Computed values

When the reaction Si2H6(g) → SiH3* + SiH3* (dissociative adsorption; the two halves go to facing atoms of two dimer rows) at whichever two nearby dimer atoms give the lowest path (bare Si and bare Si) on biaxially strained (−3.0%) clean Si(001)-(2×1) (periodic surface cell, 2.22 nm²) is calculated with r2SCAN+rVV10 (remark: a state with two lone dangling bonds may have a lower, spin-polarized form), the newly formed Si–Si bond length in the product (shorter of two) is 2.34 Å and the d_Si–Si in the final state (FS), longer of two bonds formed is 2.35 Å.

When gaseous SiCl2(OtBu) (name: (tert-butoxo)dichlorosilicon) is calculated with ωB97M-V without VV10//ωB97X-D3(BJ), the permanent electric dipole moment is 3.02 D.

We ran RPBE on an adsorbed Si atom on Si-terminated Ta₂Si(211) (CuAl₂ structure) (bulk-truncated surface) (remark: the same calculation in r2SCAN missed its lab check on pure metals' adatoms; another, rearranged cut of this plane is lower; this ideal face wouldn't be stable in equilibrium) and found that its energy barrier to migration parallel to [1̄11] is 1.19 eV and its migration barrier across [1̄11] is 1.87 eV.

When the reaction O-H* + TiCl4 → O-TiCl3* + HCl at a full inhibitor layer of butanethiol (bound by BuSH + OH* → C4H9S* + H2O; 2.7 per nm²) on a-TiO₂ (4.1 OH/nm²) (simulation cell cross-section 1.46 nm²) is calculated with r2SCAN+rVV10 (remark: not checked against measurements; one patch of a glass that a learned potential made; the separated products may be too high), the reaction energy to the fully separated products, referenced to the separated reactants is -0.51 eV.

When a Zn atom (with a share of the trapped electrons; neighbours O at 1.92, 2.09 and 2.09 Å; nearest metal Zn at 2.32 Å; 2.51 Å from the defect) at interstitial H (charge -1; as a hydroxyl; nearest metals Zn at 2.4 Å, Zn at 2.4 Å, Zn at 2.5 Å, Zn at 2.5 Å and Ga at 2.6 Å) in amorphous InGaZnO₄ with a low mass density of 4.75 g cm⁻³ is calculated with r2SCAN meta-GGA (remark: not checked against measurements; a learned potential made the glass; it may ionize in a larger cell; metals trap two of the electrons, and in HSE06 such forms are almost never as stable as charge +1; without the cell's charged background, about 0.2 eV higher per unit of positive charge; with the core hole its sign may differ), the ΔEB(Zn 1s, initial state) with respect to the pristine-film Zn average is 0.37 eV and the ΔEB(Zn 1s, initial state) with respect to the same site in the defect-free cell is 0.24 eV.

We ran ωB97X-D3(BJ) on gaseous CMe2⁻ (doublet, anion of: dimethylcarbon) and found that its Hirshfeld charge of the central C atom is -0.50 e, its Hirshfeld charge on each CH3 ligand is -0.25 e, its Hirshfeld spin population on the central C atom is 0.71 and its Hirshfeld spin density on each methyl ligand is 0.14.

When N-doped amorphous In-Zn-O (one N_O, In:Zn = 1:5) (site-averaged) is calculated with DD-PBE0 (remark: a learned potential made the glass; not checked against measurements, and a related check on crystals missed; a single hole may be bound too weakly), the (+/0) donor level below the conduction band is 0.73 eV, the (0/-) acceptor level below the conduction band is 1.02 eV, the (+/0) donor level above the valence band is 2.04 eV and the (0/-) acceptor level above the valence band is 1.75 eV.

We ran CCSD(T)//ωB97X-D3(BJ) on dissociative ionization of gaseous RhCl₂(NH₂) into RhCl(NH₂) + Cl⁺ + 2 e⁻ by electron impact (remark: not checked against measurements; some of this molecule's thresholds have a large triples correction; a ground state's spin is unsure) and found that its thermodynamic threshold energy at 0 K is 15.84 eV.